Simulation summary

SevenNet-l3i5 (machine-learned potential) gives ordered In0.5Al0.25Ga0.25P (Cm) a heat of formation of -0.38 eV atom⁻¹. r²SCAN gives Al4As3Sb (Amm2) (remark: doubtful: it includes the strain energy of another functional's geometry) a heat of formation of -0.50 eV atom⁻¹. r²SCAN gives Ca3MgSe4 (Pm-3m) a heat of formation of -2.06 eV atom⁻¹. PBE predicts that ordered AlAs0.5Sb0.5 (P3m1) has a heat of formation of -0.29 eV atom⁻¹. In the lab, K2WBr6 (phase not stated) shows a formation enthalpy of -1085 kJ/mol (single crystal, 298 K). PBE predicts that K2WBr6 (Fm-3m) has a heat of formation of -1.08 eV atom⁻¹. PET-OMat-S+D3(BJ) (machine-learned potential) predicts that Cs2ScTlCl6 (Fm-3m) has a heat of formation of -2.17 eV atom⁻¹. PET-MAD-S 1.6 (machine-learned potential) gives VGe2Sb (R3m) a heat of formation of 0.26 eV atom⁻¹. PBE+D3(BJ) predicts that ordered Ga0.5Al0.5BN2 (Cm) (remark: doubtful: it includes the strain energy of another functional's geometry) has a heat of formation of -0.85 eV atom⁻¹. PET-OMAD-S (machine-learned potential) gives ordered Ge0.25Sn0.125Si0.625 (R3m) a heat of formation of 0.07 eV atom⁻¹. rev-vdW-DF2 gives a two-dimensional structure of arsenic nitride (Cmc2_1) (1 layer) (remark: doubtful) a heat of formation of 0.35 eV atom⁻¹. PBE gives SnGe3S2Te2 (Pm) a heat of formation of -0.19 eV atom⁻¹. LDA predicts that MgGeAs2 (I-42d) has a heat of formation of -0.24 eV atom⁻¹. WC predicts that Ti4CN3 (P4/mmm) (remark: doubtful: it includes the strain energy of another functional's geometry) has a heat of formation of -1.88 eV atom⁻¹. PBE predicts that Pb2ZrTiO6 (I4mm) has a heat of formation of -2.41 eV atom⁻¹. SevenNet-0+D3(BJ) (machine-learned potential) predicts that BiSbTe3 (R3m) has a heat of formation of -0.20 eV atom⁻¹. As measured, ZnTe (zincblende, F-43m) has a formation enthalpy of -120.5 kJ/mol (298 K). PBE predicts that wurtzite zinc telluride (P6_3mc) has a heat of formation of -0.46 eV atom⁻¹. PET-OMAD-S (machine-learned potential) predicts that a sheet of W4As3Te2I3 (Pm) (1 layer) (remark: doubtful: it includes the strain energy of another functional's geometry) has a heat of formation of 0.15 eV atom⁻¹. PBEsol gives BiGaTe3 (C2/m) a heat of formation of -0.01 eV atom⁻¹. r²SCAN gives Co3Cu2 (P-3m1) (remark: doubtful: it includes the strain energy of another functional's geometry) a heat of formation of 0.03 eV atom⁻¹. r²SCAN gives WCrSi4 (C2/m) a heat of formation of -0.26 eV atom⁻¹. PBEsol predicts that Ni5Pd3Ag2Cu2In4 (Cm) has a heat of formation of -0.14 eV atom⁻¹. LDA gives ordered In0.5Al0.5P0.75As0.25 (Pmm2) a heat of formation of -0.38 eV atom⁻¹. PBEsol gives MgCdZnO3 (P3m1) a heat of formation of -1.73 eV atom⁻¹. Experiment gives CaC2 (I4/mmm) a formation enthalpy of -62.7 kJ/mol (298 K). SevenNet-l3i5 (machine-learned potential) predicts that calcium carbide (Cmcm) has a heat of formation of -0.07 eV atom⁻¹.